Task: estimate the TM result for Zr3VSi4C8 (P1, #1) (remark: doubtful: it includes the strain energy of another functional's geometry).
Answer: formation energy from the elements -0.1 eV/atom

Task: estimate the rev-vdW-DF2 result for beta-PbO (Pbcm) (at 3 GPa).
Answer: effective mass of electrons 0.26 m₀

Task: estimate the PBEsol+DMFT result for Ru4Ga (I4/m, #87).
Answer: maximum dynamically screened moment of a d shell in the paramagnetic state 0.187 μB, maximum instantaneous local moment of a d shell 1.578 μB and mass enhancement factor 1.255

Q: What does MACE-MPA-0 (machine-learned potential) give for Zn2AlPN4 (I-4)?
A: The lowest Γ-point phonon frequency excluding acoustic modes (imaginary reported as negative) is 153.0 cm^-1.

Q: What does hybrid DFT (HSE06) give for ordered PbSe0.8Te0.2 (I4/m, #87)?
A: The calculated electronic band gap is 0.8 eV.

Q: What does MN15-L give for Hf2TiS5Se (P3m1, #156) (remark: doubtful)?
A: The effective mass of electrons is 1.11 m₀.

Q: What does BEEF-vdW give for Ir3Co4 (Immm, #71) (at 6 GPa)?
A: The average DOS within approximately ±0.2 eV of the Fermi level is 1.352 states/eV per atom, the DOS spin polarization near EF is -11.34 % and the largest atomic spin magnetic moment is 1.388 μB.

Task: estimate the SevenNet-l3i5 (machine-learned potential) result for Co2NiSn (P4/mmm, #123) (lattice fixed to that of Pd2NiSn).
Answer: lowest Γ-point phonon frequency excluding acoustic modes (imaginary reported as negative) 17.24 cm^-1